First-principles data

| Compound | Symmetry | System | Theory | Remark | Result |
|---|---|---|---|---|---|
| diamond-cubic Ge | Fd-3m | Os on Ge's site, net spin 0 μB at charge 0 and 1 μB at charge -1 | r2SCAN | one charge would lose its carrier to a band; depends on the cell's size; this method missed its lab check | (−1/0) acceptor level above the valence band 0.53 eV; (−1/0) acceptor level below the conduction band -0.08 eV |
| dissociation of adsorbed Al(CH3)3I into adsorbed Al(CH3)3 and I on the Al/Sc-terminated Al3Sc(111) surface | - | - | rev-vdW-DF2 | this method puts whole depositions too far uphill; an adsorbate has partly split | reaction energy with each species adsorbed separately -0.38 eV |
| PF3* on the Ni-terminated δ-Ni2Si(100) surface (axes b < a < c) | - | - | RPBE//rev-vdW-DF2 | the same calculation in rev-vdW-DF2 missed its lab check | adsorption energy, with more negative values meaning stronger binding -1.16 eV; ΔE_form with HF, PH3 and H2 gases as the energy reference -2.18 eV |
| SiF4/Ru(0001) | - | - | rev-vdW-DF2 | this method missed its lab check on binding energies | harmonic-oscillator adsorption free energy at 10 Pa, 200 °C 0.86 eV; harmonic-oscillator adsorption free energy at 10 Pa, 300 °C 1.06 eV; harmonic-oscillator adsorption free energy at 10 Pa, 400 °C 1.27 eV |
| 4H-carborundum | - | O interstitial, M_tot = 1 μ_B at q = +1, M_tot = 0 μ_B at q = 0, metastable state at q = 0 | r2SCAN | such energies were too low in their lab check | vertical emission energy for radiative capture of an electron by the defect in charge state +1 1.02 eV; vertical absorption energy for exciting a valence band electron to the defect at charge +1 1.59 eV |
| ruthenium monoaluminide (RuAl) | Pm-3m, #221 | antisite Al on the Ru sublattice | PBEsol + dilute-defect thermodynamics | not checked against measurements; uses lower magnetic states in which it wasn't relaxed | apparent defect formation energy at 300 °C, stoichiometric composition 1.15 eV; Arrhenius formation energy at 300 °C in Al-rich material (0.2 at.% excess Al) 0.00 eV; Arrhenius formation energy at 300 °C in Ru-rich material (0.2 at.% excess Ru) 2.29 eV |
| zirconium orthosilicate (ZrSiO4) | I41/amd, #141 | O vacancy defect, charge 0, atom: Zr with 7 O at 2.11 to 2.28 Å, 2.3 Å from the defect | PBEsol ΔSCF on r2SCAN geometries | such values missed their lab check, which had only other elements | E_B(Zr 3d) − E_B(Zr 3d, perfect crystal) -0.48 eV |
| RuCp2 adsorbed on hydroxylated monoclinic HfO2(001), with 7.6 bridging OH per nm² | - | associative (non-dissociative) adsorption at 0.95 nm⁻² | ωB97M-V//r2SCAN+rVV10 | not checked against measurements | E_ad (negative values indicate attraction to the surface) -0.81 eV |
| self-standing TiO2(100) film of 6 cationic layers derived from the bulk brookite structure | - | hkl for a 9.2 × 5.4 × 5.1 Å cell, ε_biax = -2%, bare | PBEsol on r2SCAN+rVV10 geometries | not checked against measurements | E_surf (mean of both faces, relative to the equally strained crystal) 1.16 J m⁻²; magnitude of the vacuum-level step across the film 0.00 eV |
| gaseous O3 | - | name: ozone | PBE0-D3(BJ)//ωB97X-D3(BJ) | this method's mean absolute error is over its lab check's limit | electron affinity E(optimized neutral) − E(optimized anion) 2.33 eV |
| amorphous In-Zn oxide (In:Zn = 2:1) | - | In atom (bonded to 4 O and 1 H; to 5 O without the defect; 1.86 Å from the defect) at an O vacancy holding two H (charge +2; as one H on metal and a hydroxyl; the missing O was bonded to 2 In and 2 Zn; nearest metals In at 2.0 Å, Zn at 2.1 Å, In at 2.7 Å, Zn at 3.3 Å and Zn at 3.4 Å) | r2SCAN | such values missed their lab check, which had only other elements; a learned potential made the glass | QCC C_Q for In-115 254 MHz; EFG asymmetry parameter η 0.48 |
| PtAl | P213, #198 | isolated [111] nanowire with a diameter of 0.75 nm, made, modeled as a periodic Al13Pt13 cell of 26 atoms | RPBE on rescaled r2SCAN geometries | partly reconstructed from the ideal cut | DOS at E_F 0.409 states/(eV atom) |
| α-trisilicon tetranitride | - | Ir at the Si position, Wyckoff 6c, CN = 4 (N), d_avg = 1.74 Å | HSE06 | - | r_min(Ir–N), charge state q = -5 2.00 Å; Ir displacement from the ideal lattice site, charge state -5 0.88 Å |
| reaction Ir(Cp)* + H* → Ir* + CpH* on Ir(111) | - | - | rev-vdW-DF2 | this method missed its lab check; the saddle is only one stage's, and another may be higher; DFT didn't follow the whole path | activation energy relative to the separately adsorbed reactants 2.45 eV |
| zinc(II) oxide (ZnO) | - | Sb at the Zn position, lowest-energy structure taken separately for each charge | DD-r2SCAN | not checked against measurements | relaxation volume (charge state +1, electron reservoir at the VBM) 10.9 Å3; relaxation volume ΔV_rel of the +1 charge state, Fermi energy at the conduction band edge 13.4 Å3; sensitivity of the defect formation energy to biaxial tensile strain in the (001) plane, charge state +1, electron chemical potential at the VBM -88 meV/%; lowest slope of formation energy vs. tensile strain among defect orientations, uniaxial stress along [100], charge +1, Fermi level at the valence band maximum -60 meV/%; upper limit over orientations of the formation energy vs. tensile strain slope, uniaxial stress along [100], charge +1, Fermi energy at the valence band edge -6 meV/% |
| gas-phase reaction Rh(acac)(C2H4)2 + NH3 → Rh(NH2)(C2H4)2 + Hacac | - | acac: acetylacetonato | ωB97M(2)//PBE0-D3(BJ) | not checked against measurements | reaction enthalpy at 298 K 180.8 kJ mol⁻¹ |